Calculated properties

PBEsol run on trigonal Cd₂SeTe in P3m1, trigonal finished: computed band gap = 0.16 eV